{"formula": "gahnite (zinc aluminate)", "case": "substitutional vanadium on the Zn site, 1 out of 8", "xc": "DFT-HSE06", "remark": "doubtful: the run may have ended in a false, metastable or unconverged electronic or spin state", "calculated occupied-unoccupied gap [eV]": 1.020}